{"formula": "HCl adsorbed on bare Ru(0001)", "case": "coverage 0.99 per nm², intact", "xc": "r2SCAN+rVV10", "remark": "at best metastable, as a reacted form is lower in r2SCAN+rVV10", "shortest Cl-Ru bond length between adsorbate and surface [Å]": 2.57, "largest-magnitude change in Cl-H bond length on adsorption (signed) [Å]": 0.018}